Computed values

PET-OMat-S (machine-learned potential) run on Mg2VBr6 in P-31m, no. 162, Mn_Mg center, 1-in-6 replacement finished: ΔE_sub = 2.00 eV
AM05 run on AuCuIn2 in P-3m1, no. 164, (10-10) facet, t_film = 10.9 Å (remark: doubtful: it includes the strain energy of another functional's geometry) finished: specific surface energy = 0.91 J/m2
DFT-PBE run on Na3LiC2O6 in Cm, no. 8 finished: enthalpy of formation = -1.76 eV per atom
DFT-PBE run on Ta3Nb2VN6 in P3, no. 143 finished: mass per unit volume = 10.63 g/cm^3, mean nearest-neighbour (NN) spacing = 2.053 Å, cell parameter a = 5.185 Å, c lattice constant = 5.797 Å, V–neighbour distance averaged over the 3 closest atoms = 1.963 Å, Nb–neighbour distance averaged over the 3 closest atoms = 2.100 Å